Simulation summary

tetragonal Sn4GaMg3Ba2 [No. 115] | DFT (r2SCAN) | number of electrons in occupied 5p states per Ba atom 6.0 | mean energy of the filled barium 5p states measured from the Fermi level -14.21 eV | number of electrons in occupied 4s states per Ga atom 1.4 | mean energy of the filled gallium 4s states measured from the Fermi level -6.24 eV | number of electrons in occupied 4p states per Ga atom 2.2 | mean energy of the filled gallium 4p states measured from the Fermi level -3.52 eV
trigonal Hg2CaRb3F9 [No. 164] | DFT (r2SCAN) | convex hull distance ΔE_hull 8 meV per atom | cohesive energy 3.56 eV atom⁻¹ | volumetric mass density 5.24 g/cm3 | E_form (SOC) -2.674 eV atom⁻¹
cubic Rh2HfSc [No. 225] | DFT (r2SCAN) | R(450 nm) 31 % | R(550 nm) 35 % | R(633 nm) 46 % | R(650 nm) 48 %
orthorhombic NpSr2KO5 [No. 71] | r2SCAN+U | Vzz at the K nucleus 2.51 ×10²¹ V/m² | asymmetry parameter η of the K EFG tensor 0.04 | size of the K NMR quadrupolar coupling CQ 3.65 MHz | highest zero-field quadrupole resonance frequency of the K nuclei 1.83 MHz | Vzz at the Sr nucleus 6.52 ×10²¹ V/m² | asymmetry parameter η of the Sr EFG tensor 0.67